Simulation summary

When the gas-phase dissociative ionization e⁻ + BH2(CF3) → BH2⁺ + CF3 + 2 e⁻ is calculated with CCSD(T)//ωB97X-D3(BJ) (remark: not checked against measurements), the thermochemical threshold energy at 0 K is 12.63 eV.

We ran rev-vdW-DF2 on CH3Cl adsorbed on Si-terminated t-MoSi2(112) (remark: this method missed its lab check) and found that its adsorption energy (negative if bound) is -0.36 eV and its formation energy (against CH4(g), HCl(g) and H2(g)) is 0.48 eV.

We ran ωB97M-V//ωB97X-D3(BJ) on e + SiF2(NH3) → NH3 + SiF2+ + 2e (dissociative ionization, gas phase) (remark: not checked against measurements) and found that its thermochemical threshold energy at 0 K is 11.41 eV.

We ran DD-RSH-CAM on a K_Ge center in ordered Ge0.25Si0.75 (P-4m2) (chemically ordered alloy) (remark: a charge may not be stable; this method missed its lab check on levels) and found that its zero phonon line (hole capture at charge 0) is 0.45 eV.